DFT results

ceria (CeO2), Fe interstitial defect by r2SCAN (remark: this charge state isn't settled) -> iron Bader net charge at a total defect charge of +6 1.86 e, iron Bader net charge at a total defect charge of +4 1.67 e
Zn3MgSe4 (P-43m, no. 215), Fe interstitial defect, atomically ordered alloy by r2SCAN -> iron Bader net charge at a total defect charge of +3 1.05 e, iron Bader net charge at a total defect charge of +2 0.87 e, iron Bader net charge at a total defect charge of +1 0.64 e, iron Bader net charge at a total defect charge of 0 0.35 e
FeCl2(10-14), top Fe atom (originally bonded to 5 Cl) carrying 2 NH3, 1.50 nm² cell by r²SCAN+rVV10 -> q_Bader(Fe) 1.35 e, total Bader charge of the ligands 0.18 e, outward displacement of the Fe atom 0.28 Å, shortest Fe–surface bond length 2.42 Å, no. of Fe-surface bonds left 4